DFT (r2SCAN) predicts that CuScW2O8 (space group P-1) has a computed least direct gap with spin-orbit coupling of 1.24 eV.
DFT (r2SCAN) gives TiFeCoNi (space group Pmmm) a mean Bader charge (Ti) of 1.37 e, a mean Bader charge (Fe) of -0.10 e, a mean Bader charge (Co) of -0.53 e and a mean Bader charge (Ni) of -0.74 e.